When ordered PbSe0.5S0.5(110) surface in No. 123 (slab thickness = 9.2 Å) is calculated with DFT (LDA) (remark: doubtful: it includes the strain energy of another functional's geometry), the surface energy is 0.37 J/m2.
We ran DFT (PBEsol) on ordered Ba0.5Sr0.5HfO3(100) surface in No. 121 (slab thickness = 8.7 Å) and found that its surface energy is 1.35 J/m2.
When ordered FeNiTlTe0.5S1.5 in No. 5 is calculated with PET-OMat-S (machine-learned potential) (remark: not the ground state), the volume is 20.4 Å³/atom.
When a (100)-cut slab of ordered PtGe0.5Si0.5 (~7 Å thick ({110} of the parent tetragonal lattice), outermost Ge replaced by Ti) is calculated with DFT (PBEsol), the mean distance to the nearest neighbour is 2.460 Å, the height between the outermost atoms is 5.013 Å and the distance from a replaced site to the nearest atom of the rest of the film is 2.446 Å.